Simulation summary

## Cl/Si(100)-(2×1) at one Cl per dimer atom, reaction Cl* + SiH4 → H* + SiH3Cl, surface cell area 1.18 nm²
r2SCAN+rVV10 results
remark: this method missed its lab check on barriers
activation barrier (from the adsorbed state): 1.57 eV
transition-state energy (relative to the separated reactants): 1.44 eV

## methylated amorphous SiO2 (a model of SiOCH), with 2.8 Si-CH3 and 1.4 OH per nm², reaction O-H* + acetone → O-(acetone·H)*, 1.45 nm² cell
HSE06-D3(BJ)//r2SCAN+rVV10 results
remark: r2SCAN+rVV10 missed its lab check on barriers; one patch of a glass that a learned potential made; the slab may have a lower form
activation barrier (from the adsorbed state): 1.94 eV
transition-state energy (relative to the separated reactants): 1.08 eV